Calculated properties

In$_2$O$_3$(110) [Ia$\bar{3}$] on a MgWO$_4$(110) [P2/c] substrate was studied in r2SCAN+rVV10 with HSE06 band edges, where its band offset VBM(In$_2$O$_3$) − VBM(MgWO$_4$) equals 0.48 eV and its band offset CBM(In$_2$O$_3$) − CBM(MgWO$_4$) equals -1.73 eV.